{"compound": "Al₄Cr₂Hf", "space_group": "I4/mmm, #139", "method": "DFT-r2SCAN", "cell volume per atom [Å³/atom]": 15.7}
{"compound": "Zn₅IrTi₂", "space_group": "Pbam, #55", "method": "DFT-r2SCAN", "cell volume per atom [Å³/atom]": 14.5}
{"compound": "Pd2CuGe", "space_group": "Cmcm", "method": "DFT-r2SCAN", "cell volume per atom [Å³/atom]": 14.1}
{"compound": "NpTl₂RbCl₈", "space_group": "P2/m, #10", "method": "r2SCAN+rVV10", "cell volume per atom [Å³/atom]": 30.9}